compound; symmetry; system; method; result
VNbS4; Cmmm, orthorhombic; (100) surface, t_film = 4.1 Å; GGA-PBE; density of states within about 0.2 eV of the Fermi energy 0.882 states/eV per atom
CaCo2P2; I4/mmm, tetragonal; (100) surface, t_film = 7.7 Å; revPBE; "density of states within about 0.2 eV of the Fermi energy 0.548 states/eV per atom; largest on-site spin moment 0.000 μ_B"
InAl2As2P; P3m1, trigonal; neutral indium on the phosphorus site, 54-atom supercell, referenced to the pure elements; PET-OMat-S (machine-learned potential); E_f 3.0 eV
Sn3SSe5; R3; -; PET-OMat-S+D3(BJ) (machine-learned potential); volume per atom 25 Å³ per atom